Simulation summary

ScZrZn4Ga2 (P-6m2) | LDA | electronic density of states near the Fermi level (within about 0.2 eV): 0.521 states/eV per atom
orthorhombic YAuAl2 (Cmcm, #63) | r2SCAN+SOC | electronic density of states near the Fermi level (within about 0.2 eV): 0.287 states/eV per atom